Calculated properties

Formula & Symmetry & System & Theory & Remark & Mean atomic volume [Å³ per atom] \\
\hline
MgCa$_2$S$_3$ & Immm, orthorhombic & - & LDA & - & 20.1 \\
ordered Cd$_{0.5}$Hg$_{0.25}$Zn$_{0.25}$S$_{0.25}$Te$_{0.75}$ & Amm2, orthorhombic & - & r²SCANh+SOC & - & 30.7 \\
IrRbSe$_2$ & P$\bar{3}$m1, trigonal & - & PET-OMat-S (machine-learned potential) & - & 25.1 \\
Ga$_2$InP$_3$ & I$\bar{4}$m2, tetragonal & pressurized to 8 GPa & PET-MAD-S 1.6 (machine-learned potential) & - & 20.1 \\
Rh3In & P63/mmc & - & LDA & - & 14.6 \\
Al$_2$InZnSr & Imm2, orthorhombic & - & rSCAN & - & 22.5 \\
IrClBr3 & Cc & - & rVV10 & doubtful & 26.3 \\
InAgTi$_3$Zr$_3$ & R3, rhombohedral & - & r²SCAN+D3(BJ)-ATM & - & 19.3 \\
YPO$_2$S & P3m1, trigonal & - & r²SCAN+rVV10 & - & 15.7 \\
Sn$_2$CdPbSe$_4$ & P2/m, monoclinic & - & r2SCAN & - & 26.8 \\
WLu$_6$O$_{12}$ & R$\bar{3}$, rhombohedral & - & BEEF-vdW & - & 13.3 \\
VNICl3 & P-1 & - & PET-MAD-S 1.6+D3(BJ) (machine-learned potential) & - & 25.5 \\
In2GaAs3 & Cmc21 & - & PET-MAD-S 1.6 (machine-learned potential) & - & 26.5 \\
TiCu2 & Cmcm & - & HSE06 & - & 13.3 \\
Ru$_3$V & P6$_3$/mmc, hexagonal & - & HSE06 & - & 13.2 \\
LaAgPt2Tl2 & Cccm & - & PBEsol & - & 21.6 \\